Computed values

Ba2AgGa4Ge3 in C222, Tl on the Ga site (Tl_Ga) (site 1 of 3), on 1 of 12 sublattice sites
functional: r²SCAN
lattice constant a: 6.687 Å
lattice constant b: 6.702 Å
lattice constant c: 10.46 Å
mean distance from the doped site to its 4 nearest neighbours: 2.870 Å
change in volume per atom: 1.957 %

CaRhSn2, thin (001)-oriented layer, thickness of about 15 Å, with substitution of the outermost Sn by Pb
functional: r²SCAN
density of states within about 0.2 eV of the Fermi level: 0.477 states/eV per atom

Zr3TaWC5 in Cm
functional: r2SCAN+SOC
density of states within about 0.4 eV of the Fermi level: 0.252 states/eV per atom

MgSc2Ir, thin (110)-oriented layer, slab thickness of about 9 Å, surface indexed in the ordered cell
functional: HSE
work function: 3.69 eV

Cu3AsS4 in P-43m, B on the As site (B_As), on 1 of 4 sublattice sites
functional: r²SCAN
density of states within about 0.4 eV of the Fermi level: 0.448 states/eV per atom

Pd3Zn2O8 in C2/m
functional: MACE-MPA-0 (machine-learned potential)
volume: 11.8 Å³ per atom

Pb4O2SBr2 in C2/m
functional: HSE
volume: 26.4 Å³ per atom

Y3ZnGa2 in P4/mmm, (110) surface plane, slab thickness = 5.0 Å
functional: r²SCAN
remark: doubtful
density of states within about 0.2 eV of the Fermi level: 0.950 states/eV per atom

SnGe7 in Pm
functional: r2SCAN+rVV10
density of states within about 0.4 eV of the Fermi level: 0.044 states/eV per atom

Ni2Sn3, thin (0001)-oriented layer, thickness of about 11 Å, with substitution of the outermost Ni by Co
functional: SOGGA
density of states within about 0.2 eV of the Fermi level: 0.861 states/eV per atom
spin polarisation near the Fermi level: -29.39 %
largest spin moment on one atom: 1.188 μB

Y2ScIn3Se6 in C2/m, Gd on the Y site (Gd_Y), on 1 of 6 sublattice sites
functional: BEEF-vdW
remark: doubtful: it includes the strain energy of another functional's geometry
substitution energy: 0.02 eV

NaSnF2Br in P21/m
functional: HSE12s
computed band gap: 4.10 eV